Simulation summary

NiCuSb2 (P-3m1) / r2SCAN / room-temperature resistivity: 9 uOhm cm
LaMg2 (P6_3/mmc) / isotropic Eliashberg theory in r2SCAN / Tc (iso. Eliashberg, r2SCAN): 3.6 K [measured: LaMg2 (C15, Fd-3m): superconducting temperature 1.05 K]
LuPdIn (P-62m) / r2SCAN / width of the photon-energy range with indefinite permittivity: 0.00 eV / C*: 2 / lightness index L*: 77 / CIE a*: 0.00 / yellowness (b*): 2 / minimum plasma energy over polarizations: 3.31 eV
Ca2CdP2 (Cmc2_1) / r2SCAN / optical dielectric constant calculated with r2SCAN: 8.32
NaLaGe4 (P-3m1) / r2SCAN / total magnetic moment per atom: 0.0 Bohr magnetons per atom
Na3SbSeS3 (R3m) / HSE06 / ΔEf: -0.8 eV per atom
BaAg2Se2 (Pnma) / r2SCAN+rVV10 / m*_DOS,e: 0.20 m_e / m*e along the lightest axis: 0.15 m_e / effective electron mass mn* in the direction of largest mass: 0.28 m_e / CB to CB+1 separation ΔE at the CBM k-point: 1.16 eV / m*_DOS,h: 0.83 m_e / effective hole mass mh* along the direction of smallest mass: 0.24 m_e
BaSr2Ge2N2 (P2_1/m) / r2SCAN+rVV10 / atomic volume: 23 Å3/atom